First-principles data

Calculations on CsCd4P2As [P4/mmm] with HSE yield a calculated bandgap of 1.09 eV.

With MS-B86bl, we obtain for HfSnS2Se2 [C2/m] (remark: doubtful: the gap is so narrow that the bands may be crossed or inverted) a calculated bandgap of 0.04 eV.

Calculations on tetragonal Pd2RhSc [No. 123] with r²SCAN yield a calculated bandgap of 0.00 eV.

Calculations on Co2Si [P-62m] with HISS yield a calculated bandgap of 0.00 eV. Measurements on Co2Si (Pnma) find a band gap of 0 eV (metallic, no gap).

With DD-r2SCANH+SOC, we obtain for monoclinic Ag2La2Ba2SeS5 [No. 8] (on the lattice of Sr2La2Ag2SeS5) a calculated bandgap of 2.25 eV.

Calculations on tetragonal ZnTe [No. 87] with r2SCAN+D3(BJ)-ATM yield a calculated bandgap of 1.67 eV. In the lab, ZnTe (F-43m) shows a band gap of 2.26 eV (298 K).

With RS-DDH, we obtain for tetragonal In2MgGeN4 [No. 121] a calculated bandgap of 2.09 eV.

With HSE, we obtain for Rb4Li2BiSb [Amm2] (-3% uniaxial strain along [001]) a calculated bandgap of 1.08 eV.

Calculations on tetragonal ScZn2LiSe4 [No. 121] (at 1.5 GPa) with HSE yield a calculated bandgap of 3.27 eV.

Calculations on tetragonal Zn2BeMnO4 [No. 121] with HSE yield a calculated bandgap of 2.18 eV.

With MS2, we obtain for orthorhombic PdCs2Te2 [No. 71] a calculated bandgap of 1.04 eV.

Calculations on orthorhombic PtTa [No. 38] with AM05 yield a calculated bandgap of 0.00 eV. When PtTa (phase not stated) is measured, the band gap is 0 eV (a metal, no gap).

With LDA, we obtain for InAlN2 [Pmn21] (-1.6% uniaxial strain along [010]) a calculated bandgap of 1.28 eV. Measurements on Al0.5In0.5N (alloy, wurtzite, P63mc) find an optical gap of 2.56 eV (film, sputtered on sapphire, degenerate n-type 10^20-10^21 cm-3, Burstein-Moss shifted).

Calculations on Cs2PtF4Cl2 [I4/mmm] (+2% uniaxial strain along [001], other dimensions held) with HSE yield a calculated bandgap of 3.64 eV.

Calculations on tetragonal Al3Cu2Ta [No. 99] with GGA-PBEsol yield a calculated bandgap of 0.00 eV.

Calculations on Be3HgS3Se [R3m] with HSE yield a calculated bandgap of 1.13 eV.

With GGA-PBEsol, we obtain for V2FeNi9 [Immm] a calculated bandgap of 0.00 eV.

With LAK, we obtain for tetragonal ScTiCu4SiAl [No. 123] a calculated bandgap of 0.00 eV.

Calculations on trigonal Mg2CaSb2 [No. 164] (+0.5% uniaxial strain along [11-20]) with HSE yield a calculated bandgap of 1.30 eV.

Calculations on α-KrF2 (at 8 GPa) with HISS yield a calculated bandgap of 5.85 eV.

Calculations on MgCd2S2Te [P3m1] with HSE yield a calculated bandgap of 1.01 eV.

Calculations on rhombohedral Al2CaB2O7 [No. 155] (at 2 GPa) with LDA yield a calculated bandgap of 4.70 eV.

With HSE, we obtain for tetragonal SnCs2Cl2I2 [No. 139] a calculated bandgap of 2.09 eV. Measurements on it find an optical gap of 2.62 eV (powder, diffuse reflectance).

With HSE, we obtain for ZnO [F-43m] (-1.2% uniaxial strain along [001]) a calculated bandgap of 2.35 eV. In the lab, unstrained ZnO (zinc blende, F-43m) shows a band gap of 3.27 eV.